When tetrakis(dimethylamido)hafnium adsorbed on a full inhibitor layer of HCOOH (bound by HCOOH + OH* → CHO2* + H2O; 6.7 per nm²), less one molecule per cell, on non-crystalline HfO2 with 6.7 surface OH groups per square nanometer (1.19 nm² supercell) is calculated with transition-state theory on HSE06-D3(BJ)//r2SCAN+rVV10 (remark: not checked against measurements; one patch of a glass that a learned potential made; with estimated vibrations), the activation energy of non-dissociative desorption at 250 °C (Arrhenius) is 1.17 eV, the log10 of the molecular desorption rate constant in s⁻¹ at 150 °C is 9.8 and the log10 of the molecular desorption rate constant in s⁻¹ at 250 °C is 12.5.